InGaAlSb3 (space group Imm2) (-1% biaxial strain in the (100) plane) was studied in DFT (PBEsol), where its strain-induced change in total energy equals 1.931 meV atom⁻¹ and its mean in-plane stress σ∥ (positive = tensile) equals -1.014 GPa. Within GFN1-xTB (tight binding), ordered Ge0.5Si2.5N4 (space group #6) (-1.2% biaxial strain in the (100) plane) is found to have a strain-induced change in total energy of 3.495 meV atom⁻¹ and a mean in-plane stress σ∥ (positive = tensile) of -4.075 GPa. Ta2NbRu3 (space group #123) (+1.5% shear strain between [100] and [001]) was studied in PET-MAD-S 1.6 (machine-learned potential), where its strain-induced change in total energy equals 0.477 meV atom⁻¹ and its shear stress equals 0.627 GPa. Within DFT (PBEsol), Ga3Al2As4Sb (space group #160) (+0.8% biaxial strain in the (0001) plane) is found to have a strain-induced change in total energy of 1.277 meV atom⁻¹ and a mean in-plane stress σ∥ (positive = tensile) of 1.119 GPa. MgSnZn2O4 (space group #111) (-1.6% uniaxial strain along [001]) was studied in MACE-MPA-0+D3(BJ) (machine-learned potential), where its strain-induced change in total energy equals 0.439 meV atom⁻¹ and its uniaxial stress (tension positive) equals -0.651 GPa. TaNbCN (space group #187) (+1% biaxial strain in the (0001) plane) was studied in PET-MAD-S 1.6 (machine-learned potential), where its strain-induced change in total energy equals 3.752 meV atom⁻¹ and its mean in-plane stress σ∥ (positive = tensile) equals 5.285 GPa. Within PET-MAD-S 1.6 (machine-learned potential), TiPdSi2 (space group Pmn21) (+3% uniaxial strain along [100]) is found to have a strain-induced change in total energy of 4.591 meV atom⁻¹ and a uniaxial stress (tension positive) of 3.437 GPa. Within SevenNet-l3i5 (machine-learned potential), Mg2GeSiO6 (space group #9) (+3.6% uniaxial strain along [010], other dimensions held) is found to have a strain-induced change in total energy of 5.680 meV atom⁻¹ and a uniaxial stress (tension positive) of 4.039 GPa. CdCl2 (space group #166) (-1.5% biaxial strain in the (0001) plane) was studied in rev-vdW-DF2, where its strain-induced change in total energy equals 2.865 meV atom⁻¹ and its mean in-plane stress σ∥ (positive = tensile) equals -1.025 GPa. Ni4SiGeO8 (space group #216) (-4.5% biaxial strain in the (001) plane) was studied in CHGNet 0.3.0 (machine-learned potential), where its strain-induced change in total energy equals 29.25 meV atom⁻¹ and its mean in-plane stress σ∥ (positive = tensile) equals -11.87 GPa. Within SevenNet-0 (machine-learned potential), SrCaVO4 (space group #107) (-1.6% uniaxial strain along [001]) is found to have a strain-induced change in total energy of 0.969 meV atom⁻¹ and a uniaxial stress (tension positive) of -1.112 GPa. Fe2Co3Pt (space group #65) (-1.6% biaxial strain in the (100) plane) was studied in PET-OMat-S (machine-learned potential), where its strain-induced change in total energy equals 7.760 meV atom⁻¹ and its mean in-plane stress σ∥ (positive = tensile) equals -6.605 GPa. Within DFT-LDA, Ta2O5 (space group Pmm2) (+1.6% biaxial strain in the (001) plane) (remark: doubtful) is found to have a strain-induced change in total energy of 7.505 meV atom⁻¹. Within EAM (force field), L12 FeNi3 (space group #221) (+2% biaxial strain in the (001) plane) is found to have a strain-induced change in total energy of 7.534 meV atom⁻¹ and a mean in-plane stress σ∥ (positive = tensile) of 5.041 GPa. Be4Se3S (space group P-43m) (-1% biaxial strain in the (111) plane) was studied in DFT (PBE), where its strain-induced change in total energy equals 2.064 meV atom⁻¹ and its mean in-plane stress σ∥ (positive = tensile) equals -1.979 GPa. Ge2SbGaTe5 (space group #156) (+3% biaxial strain in the (0001) plane) was studied in rev-vdW-DF2, where its strain-induced change in total energy equals 9.356 meV atom⁻¹ and its mean in-plane stress σ∥ (positive = tensile) equals 1.722 GPa. Within DFT (PBE), Pb3Sn2S2Se3 (space group #166) (+2% biaxial strain in the (10-10) plane) is found to have a strain-induced change in total energy of 5.528 meV atom⁻¹ and a mean in-plane stress σ∥ (positive = tensile) of 1.580 GPa. Within MACE-MPA-0 (machine-learned potential), Cd2HgTe3 (space group #156) (+2.25% shear strain between [1-100] and [11-20]) is found to have a strain-induced change in total energy of 0.869 meV atom⁻¹ and a shear stress of 0.336 GPa. Ag2CuSn (space group Pmm2) (+1% biaxial strain in the (010) plane) was studied in DFT (PBE) (remark: doubtful), where its strain-induced change in total energy equals 1.085 meV atom⁻¹. Mo2SSe2Te (space group P3m1) (-0.8% biaxial strain in the (0001) plane) was studied in MACE-MPA-0+D3(BJ) (machine-learned potential), where its strain-induced change in total energy equals 1.584 meV atom⁻¹ and its mean in-plane stress σ∥ (positive = tensile) equals -1.588 GPa. TaNbO5 (space group #25) (+2% biaxial strain in the (001) plane, other dimensions held) was studied in SevenNet-l3i5+D3(BJ) (machine-learned potential), where its strain-induced change in total energy equals 12.51 meV atom⁻¹ and its mean in-plane stress σ∥ (positive = tensile) equals 7.269 GPa. Within PET-OMAD-S+D3(BJ) (machine-learned potential), GaAl2As3 (space group #156) (+0.8% uniaxial strain along [1-100]) is found to have a strain-induced change in total energy of 0.417 meV atom⁻¹ and a uniaxial stress (tension positive) of 0.771 GPa. NbMo3S8 (space group #44) (-2.4% uniaxial strain along [100], other dimensions held) was studied in PBE+D3(BJ), where its strain-induced change in total energy equals 7.761 meV atom⁻¹ and its uniaxial stress (tension positive) equals -5.742 GPa. Within DFT (PBEsol), MoCSi (space group #107) (+2% biaxial strain in the (001) plane) (remark: doubtful) is found to have a strain-induced change in total energy of 10.12 meV atom⁻¹.